compound	space group	system	method	result	measured
WTiCaLiO$_6$	R3	-	G₀W₀@r2SCAN	narrowing of the bands at the Fermi level by G0W0 from r2SCAN 13 %; occupied bandwidth by G0W0 from r2SCAN 0.48 eV; quasiparticle weight Z at the Fermi level by G0W0 from r2SCAN 0.59	-
Ga$_2$AgAsS$_2$	Pnnm	-	r²SCAN	calculated least direct gap 0.92 eV	-
Ga$_3$Zn$_3$Mo	R3	-	r²SCAN	density 7.66 g/cm³; cohesive energy 2.54 eV/atom; states at Fermi level 0.447 per eV per atom	-
RhZrY	Pnma	(010) surface	GGA-PBEsol	surface energy 1.57 J/m²	-
Ga$_4$SbSi$_3$P$_3$N$_{12}$	P$\bar{4}$3n	(110) surface	r²SCAN	surface energy 1.87 J/m²	-
PbRbAt$_3$	R3c	(20$\bar{2}$5) surface	r2SCAN+rVV10	surface energy 0.21 J/m²	-
GaFeF6	R-3, rhombohedral	temperature: 300	Boltzmann equation in r2SCAN+U	mean width of the phonons, as a share of their frequency, at 300 K by the Boltzmann equation in r2SCAN+U 2.20 %; share of the lattice thermal conductivity that is tunnelling between modes at 300 K by the Boltzmann equation in r2SCAN+U 5.00 %	-
SbAsSe$_3$	P2$_1$/c	-	r2SCAN+rVV10	volume 27.5 Å³ per atom	-
pyrite-type NiP$_2$	-	-	r2SCAN, from the Fermi surface	mean plasma frequency 0.78 eV	-
InSCl	Pbca	-	HSE06	net moment 0.00 μB per atom	-
Al$_2$Ni$_2$O$_7$	C2/m	(201) surface, without spin polarization	r²SCAN	surface energy 1.14 J/m²	-
Mg$_7$Pb$_{25}$Se$_8$S$_{24}$	R3m	-	r2SCAN+rVV10	static permittivity 73.5	-
Ru$_4$NdLa$_4$As$_2$P$_2$O$_6$	I4/mmm	-	phonons alone in PBEsol, at 300 K	mean free path of electrons at 300 K 10.3 nm	-
Ag$_2$Mg$_5$Sb$_4$	I$\bar{4}$	(102) surface	r²SCAN	surface energy 0.49 J/m²	-
Hf2TiO6	I41/a	-	r²SCAN	density 8.57 g/cm³; energy above competing phases 35 meV/atom; cohesive energy 7.44 eV/atom	-
In$_6$HgTe$_4$	P$\bar{1}$	-	r2SCAN+rVV10	plasma frequency along a 3.72 eV; plasma frequency along b 3.77 eV; plasma frequency along c 3.45 eV; highest plasma frequency of any direction 3.89 eV	-
Ti$_2$La$_2$SiO$_9$	C2/m	-	DD-r2SCANH with spin-orbit coupling	calculated band gap 5.01 eV	-
Sb2Te3	P-3m1	temperature: 600, bands: hse06, carriers: holes, doping: 19	strained cells' levels (r2SCAN, without spin-orbit coupling)	holes' deformation potential 6.2 eV	-
Al$_3$ZnAg$_4$	P$\bar{6}$m2	-	r²SCAN	energy of formation -0.01 eV per atom	-
scheelite LuLiF$_4$	-	-	DD-r2SCANH with spin-orbit coupling	calculated band gap 13.42 eV	band gap 11.0 eV (scheelite)
Sn$_7$Au$_6$Si$_3$P$_{12}$	R3	temperature: 300	Boltzmann equation in r2SCAN+rVV10	mean width of the phonons, as a share of their frequency, at 300 K by the Boltzmann equation in r2SCAN 5.98 %; share of the lattice thermal conductivity that is tunnelling between modes at 300 K by the Boltzmann equation in r2SCAN 57.39 %	-
Mn$_7$Co$_3$O$_{11}$	P2$_1$	-	r2SCAN+U	largest atomic moment 4.01 μB; magnetisation 0.00 T; lead of parallel spins over the best other order -106 meV per magnetic atom	-
BiNa$_3$Sb$_2$Se$_6$	P$\bar{1}$	(11$\bar{1}$) surface	r²SCAN	surface energy 0.26 J/m²	-
ScP$_3$O$_9$	Cc	-	r²SCAN	net moment 0.00 μB per atom	-
FeBiO$_3$	Cc	(010) surface	r2SCAN+U	surface energy 0.95 J/m²	-
HfOS	P4/nmm	wavelength: 355, thickness: 2000, diameter: 80, bias: 5, gap: HSE06, bands: semilocal	AMSET (on r2SCAN's bands)	mobility of electrons in the photodiode 151.9 cm²/(V s); mobility of holes in the photodiode 99.4 cm²/(V s)	-
Ho$_2$CsTe$_3$	R3m	-	r²SCAN	bulk modulus 38 GPa	-
Fe$_2$BiGdO$_6$	Pmn2$_1$	-	HSE06, on the structure from r2SCAN	electronic permittivity in HSE06 6.03	-
InSi$_2$P	Pmn2$_1$	-	r²SCAN	electronic permittivity by r2SCAN 11.12	-
AlGa$_5$Os$_2$	Cmm2	-	r²SCAN	shear modulus 79 GPa; Young's modulus 198 GPa	-
Fe$_2$Ba$_2$SiO$_7$	Cmm2	-	r2SCAN+U	shear modulus 37 GPa; Young's modulus 98 GPa	-
Al$_4$In$_5$P$_9$	I$\bar{4}$m2	-	r2SCAN+rVV10	shear modulus 40 GPa; Young's modulus 103 GPa	-